Calculated properties

According to DD-PBE0 on HSE06 geometries, a complex of fluorine replacing oxygen and an oxygen monovacancy (FO–VO) in A-type La2O3 (charge -2, spin 3/2, on the O site with 6 La at a mean 2.73 Å and the O site with 4 La at a mean 2.39 Å, about Cs symmetry, nucleus: O with 4 La at 2.30 to 2.48 Å, 4.63 Å from the atom with the most spin) (remark: the ground state is unsure) has an isotropic hyperfine parameter a for ¹⁷O of -1.17 MHz, a ¹⁷O anisotropic hfi parameter (A∥ − a)/2 of 1.09 MHz, a quadrupolar coupling constant χ of oxygen-17 of -1.28 MHz and a net spin within the atom's Voronoi cell of 0.123 electrons. At the r2SCAN level, Fe_Si at the C core of the 90° Shockley partial dislocation in C1 Si1 [F-43m, No. 216] (Burgers vector 1/6⟨112⟩, line along ⟨110⟩, glide plane (111), core structure: glide set, with the double-period reconstruction, one defect per 12.3 Å of line) shows a nearest-neighbor distance of Fe in bulk, q = -1 of 2.00 angstrom, a Löwdin charge of Fe in the bulk, charge state -1 of 1.36 e and a Hirshfeld moment on the Fe atom in the bulk crystal (q = -1) of 3.64 μB. According to rev-vdW-DF2//r²SCAN+rVV10, the etch step *Ta + *OH + HCl(g) + H2O(g) → *Ta-Cl + H2O(g) + H2O(g) (HCl turning OH into H2O, with H2O as the proton's relay) on amorphous Ta2O5 with a surface OH concentration of 4.7 × 10¹⁴ cm⁻² (site Ta initially bonded to O at 1.90, 1.90, 1.90, 2.04, 2.09 and 2.10 Å, 1.27 nm² cell) (remark: not checked against measurements; a better way to the gas may need less; one patch of a glass that a learned potential made; the surface is metastable, as it has a lower form) has an E_des (both gaseous products together) of 1.76 eV. According to LAK on r²SCAN geometries, an O atom (bonded to 3 In and 1 Ga; 3.41 Å from the defect) at interstitial H (charge -1; as H on metal; nearest metals In at 1.8 Å, In at 1.9 Å, Zn at 2.7 Å, Zn at 3.0 Å and In at 3.2 Å) in amorphous phase of In-Ga-Zn-O with 2:1:1 cation stoichiometry (remark: such values missed their lab check; a learned potential made the glass; usually not the lowest form at this charge) has a ¹⁷O NMR quadrupolar coupling parameter C_Q of 1.81 MHz. According to TASK on r²SCAN geometries, α-Ga2O3 (R-3c) doped with Ta on 1.56% of the Ga sites (6.5×10²⁰ cm⁻³) (neutral-dopant supercell, cell held at the pristine r2SCAN lattice, point symmetry 1 at the site, spin-orbit coupling omitted) (remark: the same calculation in HSE06 missed its lab check; another form is close in energy, and other methods may prefer it; dopant states pin the Fermi level, so the carrier count is an estimate) has a rigid-band electron optical effective mass of the undoped host at equal carrier density of 0.378 m₀ and an unscreened plasmon energy of the undoped host at matched electron density in the rigid-band approximation (RBA) of 1.42 eV. According to PBEsol, gold interstitial migration in Al1 As1 (path: the lowest for long-range travel, charge +1) (remark: not checked against measurements) has a migration barrier of 0.12 eV. At the r²SCAN-D4//ωB97X-D3(BJ) level, the vapor-phase ligand redistribution InF3 + Al(N(CH3)2)3 → In(N(CH3)2)F2 + Al(N(CH3)2)2F (remark: not checked against measurements) shows a H(products) − H(reactants) at 298 K of -73.6 kJ/mol. According to r2SCAN, Pt migration by the interstitial mechanism in C [Fd-3m] (path: the lowest for long-range travel, charge 0) has a migration barrier of 4.73 eV. According to binary-encounter-Bethe (BEB) theory on Hartree-Fock orbitals with an ωB97M-V threshold, gaseous CS (name: carbon monosulfide) (remark: not checked against measurements) has a rate coefficient for ionization by electron impact (Maxwell–Boltzmann distribution, k_BT_e = 2 eV) of 9.3e-17 m³/s, a rate coefficient for ionization by electron impact (Maxwell–Boltzmann distribution, k_BT_e = 3 eV) of 9.4e-16 m³/s, a rate coefficient for ionization by electron impact (Maxwell–Boltzmann distribution, k_BT_e = 5 eV) of 6.8e-15 m³/s and a rate coefficient for ionization by electron impact (Maxwell–Boltzmann distribution, k_BT_e = 10 eV) of 3.6e-14 m³/s. According to ωB97M-V/SMD//B3LYP-D4, the aqueous reaction of NH3 with Si(NHSiH3)3–NH2 (a molecular model of silicon nitride) to cleave the Si–N linkage (with 3 extra explicit water molecules and 1 M etchant, via an associative route) (remark: this method missed its lab check) has an E_el(INT3, adduct) − E_el(separated reactants) of -26.9 kJ/mol, a TS4 electronic energy relative to infinitely separated reactants (Si-N bond scission) of -10.7 kJ/mol and a ΔE_el(separated reactants → product complex) of -70.0 kJ/mol. According to HSE06, Mo on Zn's site in wurtzite ZnO [P63mc] (charge +3, spin 1/2, about Cs symmetry, nucleus: Zn with 4 O at 1.90 to 2.20 Å, 3.12 Å from the atom with the most spin, mean of 2 alike) (remark: the isotropic part lacks core polarization) has a ⁶⁷Zn isotropic hyperfine interaction A_iso of 14.3 MHz and a ⁶⁷Zn anisotropic hyperfine constant b (A∥ = a + 2b) of 0.40 MHz. At the r2SCAN level, Si+Sn co-substituted ZrO2 with the tetragonal P42/nmc structure (cation-site fractions: 3.12% Si, 3.12% Sn) (cell and ions relaxed to zero stress, single Zr30SiSnO64 SQS cell) (remark: not checked against measurements) shows a short lattice constant of the pseudocubic cell of 5.084 angstrom, a pseudocubic lattice parameter b_pc, with a_pc ≤ b_pc ≤ c_pc of 5.086 angstrom and a max(a_pc, b_pc, c_pc) of 5.240 angstrom.